DFT results

formula, symmetry, method, cell volume per atom [Å3/atom]
ScIrCo₄, #216, DFT-r2SCAN, 12.7